{"formula": "Fe5IrPt2", "sg": "I4/mmm", "xc": "r²SCAN", "real part of the dielectric constant at a wavelength of 633 nm": -1.6, "ε″(633 nm)": 22}
{"formula": "TmIn3", "sg": "Pm-3m", "xc": "r²SCAN", "real part of the dielectric constant at a wavelength of 633 nm": -17, "ε″(633 nm)": 33}